{"formula": "Ga5Al2Sb7", "sg": "R3m, No. 160", "case": "neutral gallium vacancy (V_Ga) (site 4 of 5), 42-site supercell, all Δμ = 0 relative to the elemental phases", "xc": "r2SCAN", "remark": "doubtful", "formation enthalpy [eV]": 2.51}
{"formula": "ScInCrF6", "sg": "C2", "case": "neutral F vacancy (site 3 of 3), 27-atom cell, from the pure elements", "xc": "PBEsol", "formation enthalpy [eV]": 5.47}
{"formula": "Hf3S4Te2", "sg": "P3m1, No. 156", "case": "neutral hafnium vacancy (V_Hf) (site 3 of 3), 36-site supercell, all Δμ = 0 relative to the elemental phases", "xc": "LDA", "remark": "doubtful: it includes the strain energy of another functional's geometry", "formation enthalpy [eV]": 4.58}
{"formula": "CaBi2ZrO6", "sg": "R3, No. 146", "case": "neutral oxygen vacancy (V_O) (2-fold site), 30-site supercell, all Δμ = 0 relative to the elemental phases", "xc": "HSE06", "formation enthalpy [eV]": 4.50}
{"formula": "Pb7Se5Te2", "sg": "C2/m, No. 12", "case": "neutral tellurium vacancy (V_Te), 42-site supercell, all Δμ = 0 relative to the elemental phases", "xc": "r2SCAN", "formation enthalpy [eV]": 2.29}
{"formula": "SiGe", "sg": "R3, No. 146", "case": "neutral germanium vacancy (V_Ge) (next to 2 Ge and 2 Si), in the germanium-rich limit, using a cell of 32 atoms", "xc": "HSE06", "remark": "doubtful: it includes the strain energy of another functional's geometry", "formation enthalpy [eV]": 2.14}
{"formula": "Pb2Sn3HgTe6", "sg": "P-1", "case": "neutral Sn vacancy (site 1 of 2), 36-atom cell, from the pure elements", "xc": "r2SCAN+rVV10", "remark": "doubtful: it includes the strain energy of another functional's geometry", "formation enthalpy [eV]": 0.82}
{"formula": "NbW3S6Se2", "sg": "P3m1", "case": "neutral Nb vacancy, 48-atom cell, from the pure elements", "xc": "HSE06+D3(BJ)", "remark": "doubtful: it includes the strain energy of another functional's geometry", "formation enthalpy [eV]": 6.64}